Calculated properties

LiHfCoGe [F4̄3m, No. 216] was studied in WC, where its bulk modulus B_0 equals 148 GPa.